Nb2Pd (Fmmm) by DFT-HSE06 -> near-Fermi-level density of states (DOS, window half-width ≈ 0.2 eV) 0.547 states/eV per atom, mean Fermi velocity ⟨v_F⟩ 6.253 10⁵ m/s